{"formula": "gaseous (CF3)2CHOH", "case": "name: hexafluoroisopropanol", "xc": "ωB97X-D3(BJ)", "bond length between C and O [Å]": 1.395, "bond length between O and H [Å]": 0.965, "bond length between C and H [Å]": 1.092, "bond distance R(C-C) [Å]": 1.538, "bond length between C and F [Å]": 1.338}
{"formula": "gaseous phenol", "xc": "ωB97X-D3(BJ)", "bond length between C and O [Å]": 1.370, "bond length between O and H [Å]": 0.964, "bond distance R(C-C) [Å]": 1.398, "bond length between C and H [Å]": 1.095}